[LAK on r2SCAN geometries] reduced-density amorphous InGaZnO4 (ρ = 5.24 g cm⁻³), O atom (bonded to 1 Ga and 2 Zn; 3.46 Å from the defect) at interstitial H (charge +1; as a hydroxyl; nearest metals Ga at 2.4 Å, Zn at 2.5 Å, Ga at 2.7 Å, Ga at 3.4 Å and Zn at 3.5 Å) (remark: such values missed their lab check; a learned potential made the glass): ¹⁷O C_Q = 4.75 MHz